Computed values

Task: estimate the LDA result for Al4P3As (space group P-4m2) (+1% biaxial strain in the (001) plane).
Answer: computed direct band gap 1.326 eV

Task: estimate the PBEsol result for Zr₂TaIn (space group P4/mmm, no. 123).
Answer: density of electronic states g(E) within roughly 0.2 eV on either side of the Fermi level 0.986 states/eV per atom, average Fermi velocity 3.476 10⁵ m/s, Hill-averaged shear modulus GH 44.37 GPa, Hill-averaged Young's modulus 118.4 GPa, single-crystal elastic constant C11 158.3 GPa and single-crystal elastic constant C12 118.7 GPa